{"compound": "hexagonal Ge3C", "space_group": "P6_3mc, no. 186", "method": "r2SCAN", "ρ(300 K) [uOhm cm]": 63.3}
{"compound": "rhombohedral SrZn", "space_group": "R-3m, no. 166", "method": "r2SCAN", "ρ(300 K) [uOhm cm]": 29.8}